DFT results

| crystal | case | functional | remark | quadrupole coupling C_Q of ¹⁷O [MHz] |
|---|---|---|---|---|
| low-density amorphous structure of InGaZnO$_4$ at 4.75 grams per cubic centimetre | O atom (bonded to 2 In and 1 Ga at 1.83 to 2.14 Å), defect-free, melt-quenched sample 2 | LAK on r2SCAN geometries | such values missed their lab check; a learned potential made the glass | 4.50 |